Simulation summary

Q: What does harmonic transition-state theory on r²SCAN+rVV10//rev-vdW-DF2 give for the reaction Ru(CH3)Cp(CO)2* → Ru(CH3)(CO)2* + (Cp)* on Ru(0001) (remark: the same calculation in rev-vdW-DF2 missed its lab check on barriers; a ligand is bound by another atom than usual; it probably has a faster way to split; DFT didn't follow the whole path)?
A: The 300 °C reverse rate constant per site at unit coverages, log10(k/s⁻¹) is -4.6.